Computed values

When the gas-phase reaction WOI4 → WOI3 + I is calculated with a collision-limit estimate on PBE0-D3(BJ) with Lindemann falloff (remark: not checked against measurements), the log10 of the upper-bound first-order rate constant (s⁻¹) at 300 °C under 100 Pa of N2 is 3.0.
We ran DFT-PBEsol on the hop of a single Sn impurity into an adjacent Ir vacancy in cubic Ir (space group Fm-3m) (2.72 Å hop along (0, 0.5, 0.5) in fractional coordinates) (remark: not checked against measurements) and found that its migration barrier is 0.76 eV.